DFT results

unsupported (001) nanosheet comprising 12 cationic layers of orthorhombic Pca21-ZrO₂, polar axis ∥ c, adsorbate-free, P+ and P− faces refer to the as-cut slab
functional: LDA on r2SCAN+rVV10 geometries
remark: not checked against measurements; the film left that phase as it relaxed, and what it became depends on the search
surface excess energy per unit area relative to the parent crystal, averaged over both sides: 1.643 J/m2
total energy relative to the bulk m-phase (P21/c): 268.2 meV per cation
vacuum level step across the film (positive-polarization side minus negative-polarization side): -0.01 eV

substrate-free ultrathin HfO₂ film (polar orthorhombic Pmn21 parent phase, (011) orientation, 5 cation layers), indexed on a 3.4 × 5.1 × 3.8 Å cell, with 4 H2O taken up on each face per 43 Å² cell, faces named by its polarization as cut
functional: one-shot HSE06 on r2SCAN+rVV10 orbitals and geometries
remark: not checked against measurements; the film left that phase as it relaxed, and what it became depends on the search
surface excess energy per unit area relative to the parent crystal and gaseous H₂O at 0 K, averaged over both sides: -0.652 J/m2
total energy referenced to the bulk monoclinic (P21/c) crystal and isolated H₂O molecules at T = 0 K: -40.7 meV per cation